DFT results

amorphous indium gallium zinc oxide with an atomic ratio of In:Ga:Zn = 1:3:6, O atom (bonded to 1 In and 3 Zn; 3.98 Å from the defect) at interstitial H (charge -1; as a hydroxyl; nearest metals Zn at 2.4 Å, Ga at 2.4 Å, Zn at 2.6 Å, Ga at 2.9 Å and Zn at 3.2 Å) by DFT (r2SCAN) (remark: such values missed their lab check; a learned potential made the glass; it may ionize in a larger cell; metals trap two of the electrons, and in HSE06 such forms are almost never as stable as charge +1) → quadrupole coupling C_Q of ¹⁷O -1.86 MHz, field-gradient asymmetry η 0.85
amorphous Al2O3/amorphous InGa3Zn2O8 heterostructure, O vacancy (charge 0; 5.2 Å into the amorphous Al2O3 from the interface; nearest its centre are Al at 1.6 Å, Al at 2.0 Å and Al at 2.1 Å) in a stack by PBEsol on HSE06 geometries (remark: atoms' shifts narrowly missed their lab check; one small model of the interface) → initial-state O 1s binding-energy shift caused by the defect (one atom 2.6 Å from the defect's centre, the lower in value of 2 sorts there) -0.04 eV, initial-state O 1s binding-energy shift caused by the defect (one atom 2.6 Å from the defect's centre, the higher in value of 2 sorts there) 0.19 eV, initial-state O 1s binding-energy shift caused by the defect (one atom 2.7 Å from the defect's centre, the lower in value of 2 sorts there) -0.01 eV, initial-state O 1s binding-energy shift caused by the defect (one atom 2.7 Å from the defect's centre, the higher in value of 2 sorts there) 0.11 eV, initial-state O 1s binding-energy shift caused by the defect (one atom 2.9 Å from the defect's centre) -0.06 eV, initial-state O 1s binding-energy shift caused by the defect (one atom 3.0 Å from the defect's centre) 0.10 eV